With HSE06 on r2SCAN geometries, we obtain for an In atom (neighbours O at 2.06, 2.10, 2.11 and 2.13 Å; nearest metal Zn at 3.21 Å; 4.26 Å from the defect) at an O vacancy (charge +1; the missing O was bonded to 1 Ga and 2 Zn; nearest metals Ga at 1.5 Å, Zn at 2.0 Å, Zn at 2.0 Å, Ga at 2.9 Å and Ga at 3.0 Å) in a-InGaZnO4 (cooling rate 3 K/ps) (remark: a learned potential made the glass; this form is never the stable one in HSE06) a s contribution to the local spin moment in the PAW sphere of 0.006 electrons, a np↑ − np↓ within the atomic PAW sphere of 0.002 electrons and an atomic d spin population ρd within the PAW radius of 0.001 electrons.
Calculations on an In atom (neighbours O at 2.10, 2.11, 2.13, 2.16 and 2.18 Å; nearest metal Zn at 3.04 Å; 4.44 Å from the defect) at an O vacancy (charge +1; the missing O was bonded to 2 In and 2 Zn; nearest metals Zn at 1.8 Å, In at 2.2 Å, In at 2.5 Å, Zn at 2.6 Å and Ga at 3.3 Å) in amorphous indium gallium zinc oxide with an atomic ratio of In:Ga:Zn = 1:1:2 with LAK on r2SCAN geometries (remark: a learned potential made the glass; this form is never the stable one in HSE06) yield a s contribution to the local spin moment in the PAW sphere of 0.002 electrons, a np↑ − np↓ within the atomic PAW sphere of 0.000 electrons and an atomic d spin population ρd within the PAW radius of 0.000 electrons.
Calculations on an In atom (neighbours O at 2.14, 2.17, 2.17, 2.17, 2.23 and 2.27 Å; nearest metal Zn at 3.01 Å; 7.01 Å from the defect) at an O vacancy (charge +1; the missing O was bonded to 1 In, 1 Ga and 1 Zn; nearest metals In at 2.1 Å, Ga at 2.2 Å, Zn at 2.4 Å, Zn at 3.2 Å and Ga at 3.2 Å) in amorphous indium gallium zinc oxide with an atomic ratio of In:Ga:Zn = 1:3:6 with LAK on r2SCAN geometries (remark: a learned potential made the glass; it may ionize in a larger cell; this form is never the stable one in HSE06) yield a s contribution to the local spin moment in the PAW sphere of 0.002 electrons, a np↑ − np↓ within the atomic PAW sphere of 0.000 electrons and an atomic d spin population ρd within the PAW radius of 0.000 electrons.
Calculations on a Ga atom (neighbours O at 1.83, 1.87, 1.87 and 1.92 Å; nearest metal In at 2.94 Å; 2.84 Å from the defect) at an O vacancy holding two H (charge +1; as two H on metals; the missing O was bonded to 1 In, 1 Ga and 1 Zn; nearest metals Zn at 1.7 Å, Ga at 2.0 Å, In at 2.3 Å, Ga at 2.8 Å and Zn at 3.6 Å) in amorphous indium gallium zinc oxide with an atomic ratio of In:Ga:Zn = 2:1:1 with r2SCAN (remark: a learned potential made the glass; the structure isn't a minimum in HSE06; this form is never the stable one in HSE06) yield a s contribution to the local spin moment in the PAW sphere of -0.002 electrons, a np↑ − np↓ within the atomic PAW sphere of -0.002 electrons and an atomic d spin population ρd within the PAW radius of 0.001 electrons.
With LAK on r2SCAN geometries, we obtain for an In atom (neighbours O at 2.10, 2.12, 2.12, 2.23, 2.28 and 2.46 Å; nearest metal Ga at 2.93 Å; 5.3 Å from the defect) at an O vacancy (charge +1; the missing O was bonded to 2 In and 1 Ga; nearest metals In at 1.7 Å, In at 2.1 Å, Ga at 2.1 Å, Ga at 3.2 Å and Zn at 3.4 Å) in amorphous In-Ga-Zn oxide (In:Ga:Zn = 2:1:2) (remark: a learned potential made the glass; it may ionize in a larger cell; this form is never the stable one in HSE06) a s contribution to the local spin moment in the PAW sphere of 0.003 electrons, a np↑ − np↓ within the atomic PAW sphere of 0.001 electrons and an atomic d spin population ρd within the PAW radius of 0.001 electrons.
With r2SCAN, we obtain for a Ga atom (neighbours O at 1.83, 1.89 and 1.90 Å; nearest metal Ga at 3.22 Å; 1.85 Å from the defect) with the most spin in its sphere at an O vacancy (charge +1; the missing O was bonded to 1 Ga and 2 Zn; nearest metals Ga at 1.9 Å, Zn at 2.3 Å, Zn at 2.5 Å, Ga at 3.3 Å and Ga at 3.5 Å) in amorphous gallium zinc oxide with an atomic Ga:Zn ratio of 5:1 (remark: a learned potential made the glass; this form is never the stable one in HSE06) a s contribution to the local spin moment in the PAW sphere of 0.125 electrons, a np↑ − np↓ within the atomic PAW sphere of 0.108 electrons and an atomic d spin population ρd within the PAW radius of 0.005 electrons.
With r2SCAN, we obtain for an O atom (neighbours Ga at 1.85 Å (which has 4 O), In at 2.03 Å (4 O), In at 2.13 Å (5 O); 5.2 Å from the defect) at an O vacancy holding one H (charge 0; as H on metal; the missing O was bonded to 1 In and 2 Ga; nearest metals Ga at 1.9 Å, In at 2.1 Å, Ga at 2.6 Å, Zn at 2.7 Å and In at 3.3 Å) in amorphous indium gallium zinc oxide with an atomic ratio of In:Ga:Zn = 1:2:1 (remark: a learned potential made the glass; this form is never the stable one in HSE06) a s contribution to the local spin moment in the PAW sphere of 0.003 electrons and a np↑ − np↓ within the atomic PAW sphere of 0.040 electrons.
Calculations on an H atom (neighbours Zn at 1.72 Å (which has 4 O), Zn at 2.02 Å (4 O), Zn at 2.02 Å (4 O); nearest O at 2.13 and 2.39 Å) with the most spin in its sphere at interstitial H (charge 0; as H on metal; nearest metals Zn at 1.7 Å, Zn at 2.0 Å, Zn at 2.0 Å, Zn at 2.7 Å and Zn at 3.1 Å) in amorphous indium zinc oxide with an atomic In:Zn ratio of 1:3 with LAK on r2SCAN geometries (remark: a learned potential made the glass; the structure isn't a minimum in HSE06; this form is never the stable one in HSE06) yield a s contribution to the local spin moment in the PAW sphere of 0.182 electrons.